According to DFT-r2SCAN, a tungsten atom occupying a silicon lattice site in 4H-SiC (space group P63mc, no. 186) (4H polytype, quasi-cubic (k) Si site, charge +1, 1 unpaired electron) (remark: rough, as its electronic state depends on the k-points) has a d(W–C) for the 3 closest C atoms of 1.99 Å, a force constant k of the W–C stretch (3 nearest C atoms) of 16.5 eV/Å², a distance between W and its 4th closest C neighbour of 2.01 Å and a spring constant along the line from tungsten to the 4th closest carbon atom of 14.7 eV/Å².